DFT results

WMo5N6 (space group C2/m, #12), [010] axis strained uniaxially by -2% by PBEsol -> longest distance from W to its first shell of neighbours 2.146 Å, mean transverse strain 0.513 %
WMoS2Te2 (space group Cm, #8), +0.75% biaxial strain parallel to (100) by r²SCAN+D3(BJ) -> longest distance from W to its first shell of neighbours 2.389 Å, strain normal to the (100) plane -0.520 %
WCrO6 (space group Cmm2) by PBE -> longest distance from W to its first shell of neighbours 2.161 Å
HfWO5 (space group C2), +3.6% biaxial strain in the (100) plane by r2SCAN -> longest distance from W to its first shell of neighbours 2.107 Å, strain normal to the (100) plane -1.663 %
WCrB8 (space group C2/m, #12), -4.5% biaxial strain parallel to (100) by PBE -> longest distance from W to its first shell of neighbours 2.290 Å, strain normal to the (100) plane 2.182 %
HfWSiPd (space group Pmmm, #47), under 2.5 GPa by PBE -> longest distance from W to its first shell of neighbours 3.031 Å, change in volume -1.310 %
TaWMo (space group Fmm2, #42) by PBE -> longest distance from W to its first shell of neighbours 2.805 Å
Nb3W3C5 (space group Cm, #8), [100] axis strained uniaxially by +1.6% by PBE -> longest distance from W to its first shell of neighbours 2.231 Å, mean transverse strain -0.410 %
NbWN2Cl2 (space group Cm, #8), -2.4% biaxial strain parallel to (100) by PBE+D3(BJ) -> longest distance from W to its first shell of neighbours 1.992 Å, strain normal to the (100) plane -0.187 %
WMo3Se2Te6 (space group Cm), -1.5% uniaxial strain along [010] by rev-vdW-DF2 -> longest distance from W to its first shell of neighbours 2.732 Å, mean transverse strain 0.291 %
TiWO5 (space group Pmn21, #31), +0.5% biaxial strain parallel to (010) by PBEsol -> longest distance from W to its first shell of neighbours 2.081 Å, strain normal to the (010) plane -0.288 %
W2MoReTe8 (space group Pm, #6), +0.8% biaxial strain parallel to (001) by PBE+D3(BJ) -> longest distance from W to its first shell of neighbours 2.917 Å, strain normal to the (001) plane -1.275 %
Al2WMo (space group C2/m), -1% biaxial strain in the (001) plane by r2SCAN -> longest distance from W to its first shell of neighbours 3.288 Å, strain normal to the (001) plane 0.600 %
Ta2W (space group Fmmm, #69), [100] axis strained uniaxially by +1.5% by PBEsol -> longest distance from W to its first shell of neighbours 2.818 Å, mean transverse strain -0.517 %
NbW5 (space group Cmmm, #65), under 12 GPa by PBEsol -> longest distance from W to its first shell of neighbours 3.170 Å, change in volume -3.709 %
CoWP (space group Pnma, #62) by PBE -> longest distance from W to its first shell of neighbours 3.094 Å
Na6SiWO8 (space group P2, #3), +1% biaxial strain parallel to (100) by PBEsol -> longest distance from W to its first shell of neighbours 1.879 Å, strain normal to the (100) plane -0.509 %
HfZrW2Mo2 (space group Imm2, #44), under 3 GPa by r2SCAN -> longest distance from W to its first shell of neighbours 2.685 Å, change in volume -1.343 %
WMo2ReS8 (space group Pmm2), -2.4% uniaxial strain along [010] by rev-vdW-DF2 -> longest distance from W to its first shell of neighbours 2.412 Å, mean transverse strain 0.177 %
WMo (space group Cmmm), -1.5% biaxial strain in the (010) plane by PBE -> longest distance from W to its first shell of neighbours 2.758 Å, strain normal to the (010) plane 1.371 %
WMoN2 (space group C2/m), +1% uniaxial strain along [010] by PBE -> longest distance from W to its first shell of neighbours 2.196 Å, mean transverse strain -0.243 %
TaWN2 (space group Pmm2), +1.5% biaxial strain in the (001) plane by r2SCAN -> longest distance from W to its first shell of neighbours 2.241 Å, strain normal to the (001) plane -0.828 %
W7Mo (space group C2/m, #12), -1.2% biaxial strain parallel to (001) by r2SCAN -> longest distance from W to its first shell of neighbours 2.768 Å, strain normal to the (001) plane 1.010 %
W3Mo (space group P2/m), -2.4% biaxial strain in the (100) plane by PBE -> longest distance from W to its first shell of neighbours 2.817 Å, strain normal to the (100) plane 2.172 %
VW (space group Cmmm, #65) by PBEsol -> longest distance from W to its first shell of neighbours 2.684 Å
WPO5 (space group Pnma, #62), +0.5% biaxial strain parallel to (001) by PBEsol -> longest distance from W to its first shell of neighbours 2.012 Å, strain normal to the (001) plane -0.579 %
FeWSn2 (space group P21, #4), +0.8% biaxial strain parallel to (010) by PBE -> longest distance from W to its first shell of neighbours 3.079 Å, strain normal to the (010) plane -0.623 %
WMoS6 (space group Amm2, #38), +3% biaxial strain parallel to (001) by rVV10 -> longest distance from W to its first shell of neighbours 2.432 Å, strain normal to the (001) plane -6.992 %
TiTaWSi6 (space group P2, #3), [001] axis strained uniaxially by -3% by r2SCAN -> longest distance from W to its first shell of neighbours 2.712 Å, mean transverse strain 0.467 %
NbVW2 (space group P2/m, #10), [010] axis strained uniaxially by -1.2% by PBE -> longest distance from W to its first shell of neighbours 3.233 Å, mean transverse strain 0.431 %
TaW3Si8 (space group Pmmm, #47), +3% biaxial strain parallel to (001) by PBE -> longest distance from W to its first shell of neighbours 2.696 Å, strain normal to the (001) plane -1.013 %
WMo3Te8 (space group Imm2, #44), [001] axis strained uniaxially by -0.75% by rVV10 -> longest distance from W to its first shell of neighbours 2.768 Å, mean transverse strain 0.137 %